RhCu2I6 (R-3) / r2SCAN+D3(BJ) / D(E) averaged from about 0.2 eV below to about 0.2 eV above E_F: 1.112 states/eV per atom / elastic constant C11: 44.50 GPa / elastic constant C12: 44.40 GPa / elastic constant C13: 10.94 GPa / elastic constant C33: 23.75 GPa / elastic constant C44: 3.01 GPa
Ni3Ir4Fe2 (C2/m) / MGGAC (remark: not the ground state) / D(E) averaged from about 0.2 eV below to about 0.2 eV above E_F: 0.970 states/eV per atom / spin polarisation in the vicinity of the Fermi level: -0.54 % / highest spin moment of any atom: 3.075 μB
Zn2GaMg (Pmma), -2% uniaxial strain along [001] / MS-PBEl / D(E) averaged from about 0.2 eV below to about 0.2 eV above E_F: 0.299 states/eV per atom
ZnAg2IrSc4 (R-3m), at 4 GPa / DFT-PBEsol / D(E) averaged from about 0.2 eV below to about 0.2 eV above E_F: 0.706 states/eV per atom
PdAg2Ba (Cmcm) / SG4 / D(E) averaged from about 0.2 eV below to about 0.2 eV above E_F: 0.381 states/eV per atom
L21 SnCo2V / PBEsol+SOC / D(E) averaged from about 0.2 eV below to about 0.2 eV above E_F: 1.200 states/eV per atom / highest spin moment of any atom: 1.012 μB / maximum absolute site-resolved orbital moment m_orb: 0.034 μB
As4Te3 (R-3m) / DFT-HSE06 / D(E) averaged from about 0.2 eV below to about 0.2 eV above E_F: 0.081 states/eV per atom
MnCoO2F2 (Cmmm) / rVV10 (remark: not the ground state) / D(E) averaged from about 0.2 eV below to about 0.2 eV above E_F: 0.725 states/eV per atom / spin polarisation in the vicinity of the Fermi level: 30.75 % / highest spin moment of any atom: 3.230 μB
Al2Ga2N3P (Cm) / DFT-PBEsol / D(E) averaged from about 0.2 eV below to about 0.2 eV above E_F: 0.033 states/eV per atom
VTiGe2Si2 (F222) / optB88-vdW / D(E) averaged from about 0.2 eV below to about 0.2 eV above E_F: 0.430 states/eV per atom
FePt2Rh (I-4m2) / v2-sregTM / D(E) averaged from about 0.2 eV below to about 0.2 eV above E_F: 1.159 states/eV per atom / mean Fermi velocity ⟨v_F⟩: 2.743 10⁵ m/s / spin polarisation in the vicinity of the Fermi level: 4.34 % / highest spin moment of any atom: 3.102 μB
Ti2Ge (I4/mcm) / HSE12 / D(E) averaged from about 0.2 eV below to about 0.2 eV above E_F: 0.333 states/eV per atom / shear modulus (VRH average): 72.36 GPa / VRH Young's modulus: 187.4 GPa / elastic constant C11: 271.5 GPa / elastic constant C12: 96.93 GPa / elastic constant C13: 80.10 GPa
PbGaV4 (P4/mmm), on the lattice of V4GaGe / DFT-PBEsol / D(E) averaged from about 0.2 eV below to about 0.2 eV above E_F: 0.680 states/eV per atom
Al6Ag2NiMo (Amm2), at 9 GPa / DFT-HSE06 / D(E) averaged from about 0.2 eV below to about 0.2 eV above E_F: 0.190 states/eV per atom
indium monobismuthide (InBi) (P4/nmm), +2.4% biaxial strain in the (110) plane, other dimensions held / DFT (LDA) (remark: doubtful: the k-mesh, or the interpolation on it, may be too coarse) / D(E) averaged from about 0.2 eV below to about 0.2 eV above E_F: 0.262 states/eV per atom / mean Fermi velocity ⟨v_F⟩: 6.372 10⁵ m/s
Ru3Mo2W3 (Pm), at 5 GPa / DFT-r2SCAN / D(E) averaged from about 0.2 eV below to about 0.2 eV above E_F: 0.931 states/eV per atom
MnTlF6 (R-3) / DFT-PBEsol / D(E) averaged from about 0.2 eV below to about 0.2 eV above E_F: 0.390 states/eV per atom / spin polarisation in the vicinity of the Fermi level: 8.92 % / shear modulus (VRH average): 12.01 GPa / VRH Young's modulus: 21.32 GPa / elastic constant C11: 19.84 GPa / elastic constant C12: -12.86 GPa
In2Ni2Cu (P-3m1), on the lattice of CuAu2In2 / DFT-r2SCAN / D(E) averaged from about 0.2 eV below to about 0.2 eV above E_F: 0.661 states/eV per atom
CrRh5 (P4/mmm), +2.4% uniaxial strain along [100], other dimensions held / DFT-PBEsol / D(E) averaged from about 0.2 eV below to about 0.2 eV above E_F: 1.181 states/eV per atom / strain energy: 11.97 meV per atom / stress along the uniaxial loading direction (positive for tension): 11.86 GPa
In3GaN3Sb (P3m1), on the lattice of In3AlN3Sb / DFT-HSE06 / D(E) averaged from about 0.2 eV below to about 0.2 eV above E_F: 0.134 states/eV per atom
PdSc2Si2 (C2/m), +2.4% uniaxial strain along [001], other dimensions held / DFT-PBEsol (remark: doubtful: the average over energy may be far from the value at the Fermi level itself, and can even change the other way) / D(E) averaged from about 0.2 eV below to about 0.2 eV above E_F: 0.727 states/eV per atom
AlTa3 (P4/mmm) / DFT-PBEsol / D(E) averaged from about 0.2 eV below to about 0.2 eV above E_F: 0.621 states/eV per atom / shear modulus (VRH average): 77.53 GPa / VRH Young's modulus: 204.4 GPa / elastic constant C11: 255.9 GPa / elastic constant C12: 175.8 GPa / elastic constant C13: 130.2 GPa
VSn2 (P6422), on the lattice of NbSn2 / DFT-r2SCAN / D(E) averaged from about 0.2 eV below to about 0.2 eV above E_F: 0.351 states/eV per atom / spin polarisation in the vicinity of the Fermi level: -36.52 % / highest spin moment of any atom: 1.233 μB
Hf4MnFe3 (P4/mmm) / DFT-r2SCAN / D(E) averaged from about 0.2 eV below to about 0.2 eV above E_F: 0.402 states/eV per atom / spin polarisation in the vicinity of the Fermi level: -49.86 % / highest spin moment of any atom: 0.832 μB